First-principles data

KRu₄Rh₄Ga₆Bi₂ (P4/mmm)
functional: r2SCAN
net magnetic moment: 0.00 μB per atom

ScNiB₄ (I4/mmm)
functional: r2SCAN
net magnetic moment: 0.00 μB per atom

aluminium phosphide (Pm3̄n)
functional: r2SCAN
net magnetic moment: 0.00 μB per atom

Cu₂As (P4/nmm)
functional: r2SCAN
net magnetic moment: 0.00 μB per atom

strontium tetraborate (Pmn2₁)
functional: r2SCAN
net magnetic moment: 0.00 μB per atom

Ni₃Th₉O₁₆ (P3̄m1)
functional: r2SCAN
net magnetic moment: 0.00 μB per atom

V₅O₆ (C2/m)
functional: HSE06
net magnetic moment: 0.00 μB per atom

Sc₂TeS₂ (Immm)
functional: r2SCAN+rVV10
net magnetic moment: 0.00 μB per atom